First-principles data

According to OFR2, RhPtSb2 in P-6m2 has a volume of 19.7 Å³ per atom.
At the r2SCANh level, OsIrSiP7 in Pc shows a computed least direct gap of 1.63 eV, a density of 6.67 g/cm³ and an energy above competing phases of 50 meV/atom.